Computed values

Calculations on cubic Sc2TcCu (Fm-3m) with r2SCAN meta-GGA yield a D_calc of 6.24 g/cm3, an E_coh per atom of 4.79 eV/atom and a D(EF) of 0.477 per eV per atom.